{"compound": "L10 TiAl", "system": "chromium-on-titanium substitution, sublattice concentration 1/16", "method": "HSE06 hybrid DFT", "substitutional energy [eV]": 1.92}
{"compound": "In₆Ga₂As₇Sb", "space_group": "Cm, monoclinic", "system": "germanium-on-indium substitution (site 2 of 6), sublattice concentration 1/18", "method": "r2SCAN meta-GGA", "remark": "doubtful", "substitutional energy [eV]": 1.26}